{"compound": "Ru2CoAl3", "space_group": "Cmmm", "system": "neutral Al vacancy (14-fold site), 24-atom cell, from the pure elements", "method": "DFT-LDA", "remark": "doubtful: it includes the strain energy of another functional's geometry", "defect formation energy [eV]": 4.7}
{"compound": "alpha-ScHO2", "space_group": "Pnma", "system": "(010) surface, 8.1 Å film", "method": "MACE-MPA-0+D3(BJ) (machine-learned potential)", "surface energy [J/m²]": 1.7}
{"compound": "α-TiNI", "system": "2D sheet, 1-layer slab", "method": "DFT-LDA", "work function [eV]": 5.5}
{"compound": "WMoTe4", "space_group": "P-6m2", "system": "with -1.5% equibiaxial strain applied parallel to (0001)", "method": "rev-vdW-DF2", "lattice constant a [Å]": 3.496, "lattice constant c [Å]": 14.17}
{"compound": "In2NAs", "space_group": "P-4m2", "method": "DFT (PBE)", "remark": "doubtful", "density of states within about 0.4 eV of the Fermi level [states/eV per atom]": 0.156}
{"compound": "2H-WTe2", "space_group": "P63/mmc", "system": "sheet, 2 layers", "method": "optB88-vdW", "calculated band gap [eV]": 1.1, "experimental value": "WTe2 (1T', 6-layer polytype): band gap = 0.06 eV (quantum spin Hall monolayer on bilayer graphene/6H-SiC, scanning tunneling spectroscopy)"}
{"compound": "L12 PtAu3", "space_group": "Pm-3m", "method": "DFT (PBEsol)", "remark": "doubtful", "density of states within about 0.4 eV of the Fermi level [states/eV per atom]": 0.439, "energy of mixing from Pt and Au in the Fm-3m structure [meV/atom]": 49.50}
{"compound": "GeSiO4", "space_group": "Cmmm", "system": "(100) slab, slab thickness = 6.1 Å", "method": "r2SCAN+D3(BJ)-ATM", "calculated smallest direct gap [eV]": 4.152}
{"compound": "Li2GaAlO4", "space_group": "C2/m", "method": "SevenNet-0 (machine-learned potential)", "volume [Å³ per atom]": 9}
{"compound": "ZrCl3", "space_group": "P63/mcm", "system": "neutral O_i, supercell size: 24 atoms, chemical potential limit: Zr-rich", "method": "DFT-LDA", "remark": "doubtful: it includes the strain energy of another functional's geometry", "defect formation energy [eV]": -3.4}
{"compound": "Nb6AsP5", "space_group": "Cm", "system": "Ti_Nb (site 4 of 6), 1 of 18 replaced", "method": "DFT (PBE)", "substitution energy [eV]": -0.2}
{"compound": "Zn4SiGe3N8", "space_group": "P1", "method": "PET-MAD-S 1.6 (machine-learned potential)", "shear modulus (Hill average) [GPa]": 107.7, "Young's modulus (Hill average) [GPa]": 270.5, "highest zone-centre vibration of the computed cell [cm⁻¹]": 833.7, "energy of mixing from ZnGeN2 and ZnSiN2 in the Pna21 structure [meV/atom]": 4.713}
{"compound": "Fe2Si", "space_group": "P-3m1", "system": "(10-10) slab, slab thickness = 6.7 Å", "method": "DFT (PBEsol)", "surface energy [J/m²]": 2.6}
{"compound": "SnGeSi4O12", "space_group": "C2", "method": "DFT (PBEsol)", "volume [Å³ per atom]": 14}
{"compound": "Sn2SSe", "space_group": "Pmn21", "system": "(100) slab, slab thickness = 6.2 Å", "method": "r2SCAN meta-GGA", "ionization potential [eV]": 5.0}
{"compound": "SrAg2AlSb", "space_group": "I4mm", "system": "(100) slab, slab thickness = 6.7 Å", "method": "DFT (PBE)", "work function [eV]": 3.2}